Calculated properties

| Formula | Case | Theory | Mean bond length dav of Zr away from the domain wall [Å] | Mean bond length of Zr at the wall [Å] | Mean Zr bond length at the transition state for domain-wall motion [Å] |
|---|---|---|---|---|---|
| (110) 180° DW in polar Pca21-phase ZrO2 | with the tetragonal pattern kept and the polar layers in register | r2SCAN+rVV10 | 2.160 | 2.188 | 2.224 |